1. CrBiSbO$_6$ (P4$_2$nm, tetragonal): r2SCAN+U m$_e$* 0.62 m₀
2. BaCuN (C2/c): HSE06 + SOC m$_e$* 0.31 m₀
3. ReCuSr$_2$O$_6$ (C2/m, monoclinic): r²SCAN m$_e$* 1.50 m₀
4. CoMn$_2$Ti$_3$P$_6$O$_{24}$ (P1, triclinic): r2SCAN+U m$_e$* 41.00 m₀
5. Ag$_2$SeO$_3$ (P2$_1$/c, monoclinic): r²SCAN m$_e$* 0.96 m₀
6. Al$_4$Y$_2$Sr$_6$O$_{15}$ (C2, monoclinic): r²SCAN m$_e$* 0.45 m₀
7. C$_8$H$_8$FNO (Cc, monoclinic): r2SCAN+rVV10 m$_e$* 1.30 m₀
8. Ba2ZrTe2S2 (I4/mmm): r2SCAN+rVV10 m$_e$* 0.31 m₀
9. CaMg2S3 (P-3m1): r²SCAN m$_e$* 0.52 m₀
10. Bi$_2$AgK$_2$Cs$_3$ (R-3m, rhombohedral): r2SCAN+rVV10 m$_e$* 0.18 m₀
11. Li3In2(PO4)3 (R-3): r²SCAN m$_e$* 0.58 m₀
12. LuHo$_2$N$_3$ (P-3m1, trigonal): r²SCAN m$_e$* 0.19 m₀
13. ZrB$_4$H$_{16}$ (P-43m, cubic): r2SCAN+rVV10 m$_e$* 1.80 m₀
14. MnTaMoO6 (P42nm): r2SCAN+U m$_e$* 3.00 m₀
15. Pb$_2$Se$_4$H$_2$ (P1, triclinic): r2SCAN+rVV10 m$_e$* 0.40 m₀
16. YKRb$_2$Br$_6$ (P2$_1$/c, monoclinic): r2SCAN+rVV10 m$_e$* 6.70 m₀
17. Na2ZnV2O7 (P-421m): r²SCAN m$_e$* 17.00 m₀
18. C$_{18}$H$_{18}$N$_2$S$_2$ (Cc, monoclinic): r2SCAN+rVV10 m$_e$* 3.30 m₀
19. Ba3Si4P6 (P21/m): r²SCAN m$_e$* 0.43 m₀
20. C$_{22}$H$_{16}$Cl$_2$N$_6$O$_4$ (P-1, triclinic): r2SCAN+rVV10 m$_e$* 20.00 m₀
21. Mg$_2$BaSb$_2$ (I4/mmm, tetragonal): r2SCAN+rVV10 m$_e$* 0.42 m₀
22. NiZnF$_4$ (Cmmm, orthorhombic): r2SCAN+U m$_e$* 0.48 m₀
23. FeCuAg$_2$O$_4$ (P2/m, monoclinic): r2SCAN+U m$_e$* 1.80 m₀
24. PdCd$_2$K$_3$F$_9$ (P-3m1, trigonal): r²SCAN m$_e$* 2.60 m₀